[EAM (force field)] TiCu2Al (Fm-3m), -1.5% uniaxial strain along [110]: lowest zone-center optical phonon frequency (negative if imaginary) = 144.2 cm^-1
[PBEsol] In2Ga3BP6 (Pmm2), on the lattice of In2Ga3BAs6: lowest zone-center optical phonon frequency (negative if imaginary) = 46.69 cm^-1
[SevenNet-0+D3(BJ) (machine-learned potential)] SrMgSb (I4/mmm), at 8 GPa: lowest zone-center optical phonon frequency (negative if imaginary) = 47.89 cm^-1
[LDA] Ga2At3 (I41/amd), -0.75% biaxial strain in the (110) plane: lowest zone-center optical phonon frequency (negative if imaginary) = -35.72 cm^-1
[r²SCAN] Ba3Sc2Cu2O5Se2 (I4/mmm): lowest zone-center optical phonon frequency (negative if imaginary) = 20.26 cm^-1, average ε∞ = 5.634, orientationally averaged refractive index in the long-wavelength limit = 2.374
[MACE-MPA-0 (machine-learned potential)] Mn6SSe2Te3 (Pm, no. 6), using the Mg6SSe2Te3 cell parameters: lowest zone-center optical phonon frequency (negative if imaginary) = 37.86 cm^-1
[SevenNet-0 (machine-learned potential)] Lu3LaO4F4 (Imm2, no. 44): lowest zone-center optical phonon frequency (negative if imaginary) = -54.42 cm^-1
[optPBE-vdW] intermetallic TaIr3Al2 (P4/mmm, no. 123): lowest zone-center optical phonon frequency (negative if imaginary) = 84.11 cm^-1